Simulation summary

With DFT-r2SCAN, we obtain for LiLa2ReO6 (space group P21/c) an O 2p PDOS per atom integrated over occupied states of 4.8 and an occupied O 2p band center relative to the valence band maximum of -4.29 eV.